Computed values

According to r²SCAN + a Boltzmann size-effect model, D022 titanium trialuminide (single-crystalline D0_22 phase, (111) top surface, I ∥ [1-10], specularity parameter p = 0 at all surfaces) (remark: not checked against measurements; its bulk resistivity comes from a calculation that missed its lab check) has a resistivity at 295 K for a film thickness of 5 nm of 15.6 μΩ-cm, a resistivity at 295 K for a film thickness of 10 nm of 12.5 μΩ-cm and a resistivity at 295 K for a film thickness of 20 nm of 10.8 μΩ-cm.

According to DFT-HSE06, a Zn_Ga center in monoclinic IGZO (InGaZnO4) (P2/m, #10) (cations ordered, energetically most favourable configuration at each charge) (remark: not checked against measurements) has a trap level E_t − E_v (+/0) of 0.08 eV, a pressure derivative of the (+1/0) level position above the valence-band maximum of -21 meV/GPa and a pressure coefficient of E_C − ε(+1/0) of 44 meV/GPa.

According to TASK, H_i near the interfaces of the HfO2/SiO2/Si(110) stack (2.7 Å into the amorphous SiO2 from interface 4, the lower (110) face of Si against SiO2, bonded to 1 O at charge +1, bonded to 1 H at charge -1) (remark: one site in one model; the defect moves or rebonds away from this site; its depth differs with its charge; the same calculation in HSE06 missed its lab check) has a trap energy E_T − E_V for the +1/-1 transition, referenced to the Si valence band of 0.33 eV.

At the PBEsol on HSE06 geometries level, a Ni_Si center in silicon (Si) (charge -1, spin 1/2, about Cs symmetry, nucleus: Ni with 4 Si at 2.23 to 2.27 Å, part of the defect and with the most spin) (remark: transition-metal guests' couplings missed their lab check; not the lowest state that a search found; the ground state is unsure; much of the isotropic part may be the PAW potential's error; the orbital term is left out, and may be large) shows a ⁶¹Ni isotropic hyperfine coupling constant a_iso of 6.17 MHz.

According to transition-state theory on r²SCAN+rVV10, the reaction O-[C4H12NSi]* + Hf(NMe2)4 → O-Hf(NMe2)3* + [C4H12NSi]NMe2 (Hf(NMe2)4 = tetrakis(dimethylamido)hafnium) at a full inhibitor layer of bis(dimethylamino)dimethylsilane (bound by SiMe2(NMe2)2 + H* → SiC4H12N* + C2H7N; 1.8 per nm²) on amorphous Al2O3 with 7.2 OH per nm² (1.11 nm² cell, gas at 10 Pa) (remark: not checked against measurements; from a constrained structure, not a true saddle; one patch of a glass that a learned potential made; the slab has a lower form; with estimated vibrations) has a log10(net TOF / s⁻¹) at 150 °C, without competing reactions of -24.1, a log10(net TOF / s⁻¹) at 250 °C, without competing reactions of -20.9 and a log10(net TOF / s⁻¹) at 350 °C, without competing reactions of -18.6.

At the LAK + Boltzmann transport with a constant mean free path level, tetragonal Nb5Se4 (I4/m, #87) (r²SCAN geometry) (remark: not checked against measurements) shows a three-axis average of the transverse orbital MR at a field-mean free path product of 100 T nm of 3.2 %, a three-axis average of the transverse orbital MR at a field-mean free path product of 1000 T nm of 71 %, a relative resistivity change from orbital motion in a longitudinal magnetic field, averaged over three axes at Bℓ = 100 T nm of 1.8 % and a relative resistivity change from orbital motion in a longitudinal magnetic field, averaged over three axes at Bℓ = 1000 T nm of 30 %.

According to ωB97M-V//ωB97X-D3(BJ), the gas-phase dissociative electron attachment e⁻ + RuCpEt(CO) → RuCp(CO)⁻ + C2H5 (remark: not checked against measurements) has a thermochemical threshold at 0 K of 1.86 eV.

At the ωB97M-V//ωB97X-D3(BJ) level, the gas-phase dissociation InMe(OMe) → InMe + OCH3 (remark: not checked against measurements) shows a BDE(0 K) of 1.79 eV.

At the transition-state theory on optB88-vdW//r²SCAN+rVV10 level, the reaction O-H* + Hf(OtBu)4 → O-Hf(OtBu)3* + tBuOH (Hf(OtBu)4 = tetrakis(tert-butoxo)hafnium) at a full inhibitor layer of trimethoxy(propyl)silane (bound by Si(nPr)(OMe)3 + H* → SiC5H13O2* + CH4O; 2.5 per nm²) on amorphous HfO2 with 6.7 OH per nm² (1.19 nm² cell, gas at 10 Pa) (remark: not checked against measurements; crowded by its periodic images; from a constrained structure, not a true saddle; one patch of a glass that a learned potential made; the final products' energy is unknown; with estimated vibrations) shows a log10(net TOF / s⁻¹) at 150 °C, without competing reactions of -47.8, a log10(net TOF / s⁻¹) at 250 °C, without competing reactions of -40.3 and a log10(net TOF / s⁻¹) at 350 °C, without competing reactions of -35.1.

At the RPBE level, cubic calcium fluoride (CaF2) (Fm-3m, #225) (fluorite lattice, pulled along [110], free to deform laterally and in shear) (remark: past the first instability in r2SCAN) shows a tensile stress (true) at 27.5% extension of 7.21 GPa and a tensile stress (true) at 30% extension of 7.07 GPa.

According to r²SCAN+rVV10, t-phase HfO2 (P42/nmc) with 3.12% Ba (cation-site basis) and 1.56% compensating O vacancies (O-site basis) (epitaxially strained to the (111) plane of the polar phase at 0% biaxial strain, in its own lowest-energy orientation, single Hf31BaO63 SQS) (remark: the tetragonal cell is distorted, and is tetragonal only on average) has a volume/cation of 33.19 Å^3 and an in-plane film stress, averaged over the two in-plane directions (tensile > 0) of -0.7 GPa.

At the DFT-PBEsol level, the band of the O-C stretch of CH3 bonded to O (mixed with the skeletal bend at Si bonded to C and three O; 2 modes per cell) at the reacting site after the step O-H* + SiPh(OMe)3 → O-SiPh(OMe)2* + MeOH on α-cristobalite SiO2(101) with 4.9 single silanols per nm² (1.6 nm² cell) (remark: not checked against measurements; the product may have lower forms; rough, from few k-points) shows an integrated IR absorption intensity per cell, summed over both in-plane polarisations of 430 km/mol.

At the RPBE//rev-vdW-DF2 level, the reaction Rh(C2H4)2(Cp)* → Rh(cyclo[CCHCHCHCH])(C2H4)2* + H* on Rh(111) precovered with 1.3 (Cp) per nm² (A = 1.57 nm²) shows a ΔE_TS relative to the clean surface (gas-phase reference for both) of 0.31 eV.

According to ωB97M-V//ωB97X-D3(BJ), gaseous MoCl4(NEt2) (name: tetrachloro(diethylamido)molybdenum) (remark: not checked against measurements) has a vertical EA of 2.91 eV, an EA_ad of 3.70 eV and a vertical photodetachment energy of the anion of 3.94 eV.

At the LAK on r²SCAN geometries level, 4H-SiC:N (P63mc, [N] = 1.0×10²¹ cm⁻³, 2.08% of Si sites) (ordered neutral h-site dopants, 4 C neighbors, undoped-host lattice (r2SCAN), site sym. 3m, w/o SOC) (remark: not checked against measurements; another form is close in energy, and other methods may prefer it) shows a theoretical mean energy of the second-lowest minority-spin impurity band in the gap (above the valence band edge) of 2.45 eV, a theoretical bottom of the second-lowest minority-spin impurity band in the gap (above the valence band edge) of 2.42 eV, a theoretical top of the second-lowest minority-spin impurity band in the gap (above the valence band edge) of 2.49 eV, a filling of the second-lowest minority-spin impurity band in the gap of 0.0 %, a share on N of the second-lowest minority-spin impurity band in the gap of 28 % and a projection of the second-lowest minority-spin in-gap impurity band onto the atoms adjacent to N of 34 %.

According to r²SCAN (VASP), As_Si at the (4,4) quadruple Shockley stacking fault (4SSF) on (0001) in hexagonal silicon carbide (SiC) (P6_3mc, #186) (4H polytype, Zhdanov symbol read towards the Si-terminated face, charge state q = +1) has an arsenic Bader net charge at the nearest site to the fault plane of 1.3 e, a minimum As–C separation for the site nearest the fault plane of 1.928 Å, an off-center displacement of As at the site closest to the fault plane of 0.00 Å, a QTAIM charge of As at a site remote from the fault of 1.3 e, a shortest As–C bond length far from the fault of 1.923 Å and an off-center displacement of As far from the fault of 0.01 Å.